Calculated properties

Task: estimate the GGA-PBEsol result for Be on Hf's site in monoclinic HfO2 in P21/c (charge -2, Be relaxed off the site, like an interstitial beside a vacancy).
Answer: distance r(Be–O) to the nearest O (counting atoms neighbouring Be or its initial position) 1.54 Å, radial force constant for the shortest Be–O contact (counting O atoms neighbouring Be or its unrelaxed site) 12.2 eV/Å², distance r(Be–O) to the 2nd nearest of the O atoms adjacent to Be or to its site before relaxation 1.55 Å, Be–O stretching force constant for the 2nd nearest O atom among the neighbors of Be and of its initial site 10.4 eV/Å², interatomic distance from Be to its 3rd nearest O among the neighbours of Be and of its original site 1.59 Å and k_stretch(Be–O) for the 3rd closest O to Be among those adjacent to it or to its initial site 8.0 eV/Å²